With r2SCAN ΔSCF on r2SCAN+rVV10 geometries, we obtain for a surface Pt atom (bonded to 9 Pt, and to C of the adsorbate; 0.2 Å above the adsorbate-free surface's top heavy atom; one of 2 alike) beside reacted InMe3 (split into CH3In (on Pt) and 2 × CH3 (on Pt)) on clean Pt(111) (adsorbate coverage of 0.94 per nm²) (remark: its lab check passed, but had no case like this; other products may be lower) a core-level Pt 4f7/2 binding energy (from the Fermi level, calibrated to one measured line) of 71.54 eV, a core-level Pt 4f7/2 binding-energy shift (relative to the substrate's own line) of 0.48 eV, an initial-state part of the Pt 4f7/2 shift (relative to the substrate's own line) of 0.02 eV and a final-state (screening) part of the Pt 4f7/2 shift (relative to the substrate's own line) of 0.46 eV.